Computed values

Compound; Symmetry; System; measured; Theory; E_vac − E_CBM [eV]
trigonal tellurium; P3₁21; (0001) face, 11.9-Å-thick slab; Te (P3121): electron affinity = 4.6 eV; LAK; 4.83
BN (boron nitride); -; carbon substituting for nitrogen in a sheet, 1 in every 16 substituted; -; GGA-PBE; 4.82
ScAlO3; R3c; (11-20) surface, 10.2 Å film; -; GGA-PBE; 2.78
NaCl-type gallium nitride; -; (001) face, 12.8-Å-thick slab; GaN (P63mc): electron affinity = 4.1 eV; GGA-PBE; 4.62